DFT results

At the r²SCAN level, Sc3ZrC2N2 (P4/mmm) shows a bulk modulus of 201 GPa.

According to r²SCAN, the InSi4P (11-1) surface (C2) (remark: may be polar) has a surface energy σ of 0.82 J m⁻².

According to r2SCAN+rVV10, Rb2CdSnTe4 (I-42m) has a shear modulus G of 12 GPa and a Young modulus of 31 GPa.

At the r2SCANh level, LiNbO3-type zinc metatitanate (R3c) shows an enthalpy of formation of -2.67 eV/atom. In the lab, ZnTiO3 (R-3) shows a formation enthalpy of -309.1 kcal/mol (298 K).

At the r²SCAN level, Zn6Mn5Ge3N14 (P3) shows a bulk modulus of 162 GPa.

At the HSE06 with spin-orbit coupling level, ZnInGaAsPS (Cm) (donors: 5, acceptors: 5, bias: 0.3) shows a calculated minimum direct gap minus fundamental gap of 0.00 eV and a DOS effective mass of electrons in the n region of 0.15 m_0.

At the HSE level, NaRhGeO4 (P4122) shows a calculated energy gap of 3.79 eV.

At the r²SCAN level, MnBe6C2N2 (R-3m) shows an enthalpy of formation of -0.54 eV/atom.

At the Meep, on r2SCAN with the gap of HSE06 level, Sr5Ca4MgTe10 (R3m) shows a WGP ER (λ = 248 nm) of 51.6 dB and a wire-grid transmission for the passed polarisation at 248 nm of 41 %.

According to r²SCAN, Rh6VO4(PO4)5 (Imm2) has a shear modulus G of 69 GPa and a Young modulus of 173 GPa.

At the r²SCAN level, AcBeSi (P63/mmc) shows a ρ of 6.52 g/cc, an E_hull (compound itself excluded from the hull) of 5 meV/atom, a cohesion energy of 4.49 eV/atom and a N(EF) of 0.41 per eV per atom.

According to r2SCAN+U, Tl2CuAsO4 (P21/c) has a ρ of 7.33 g/cc and an E_hull (compound itself excluded from the hull) of 9 meV/atom.

According to r²SCAN, SnGe2O6 (P321) has a maximum directional lattice thermal conductivity at 300 K from the Boltzmann transport equation with r2SCAN of 19.25 W m-1 K-1.

At the r²SCAN level, Na2Ba3Zr(PO4)4 (P-3) shows a ρ of 3.88 g/cc, an E_hull (compound itself excluded from the hull) of 12 meV/atom and a cohesion energy of 5.76 eV/atom.

According to r2SCAN+rVV10, the (20-1) surface plane of K2MoO4 (potassium molybdate) (C2/m) has a surface energy σ of 0.34 J m⁻².

According to r²SCAN, Ba4MnNb3O12 (Im-3m) has a ρ of 6.40 g/cc, an E_hull (compound itself excluded from the hull) of 21 meV/atom, a cohesion energy of 6.30 eV/atom and a N(EF) of 0.17 per eV per atom.